{"compound": "HfTaGe (hafnium tantalum germanide)", "space_group": "P4/nmm", "system": "(001) face, 22.2 Å film", "method": "optB88-vdW", "WF [eV]": 3.2}
{"compound": "trititanium aluminide(101̄0) surface", "space_group": "P6₃/mmc", "system": "14.8 Å film", "method": "LDA", "WF [eV]": 3.4}
{"compound": "CrMn₂Ni intermetallic", "space_group": "Fm3̄m", "system": "cobalt on the nickel site (CoNi), 1 in 8", "method": "PBEsol", "remark": "doubtful", "density of states N(E) averaged over approximately E_F ± 0.4 eV [states/eV per atom]": 1.042, "spin polarisation of the electronic states near the Fermi level [%]": -34.78, "total spin magnetic moment of the cell [μB]": 33.61, "largest local spin magnetic moment μ_spin [μB]": 2.400}
{"compound": "B8 baria(101̄0) surface", "system": "9.7 Å film", "method": "BLYP", "remark": "doubtful: it includes the strain energy of another functional's geometry", "surface energy γ [J m-2]": 0.7}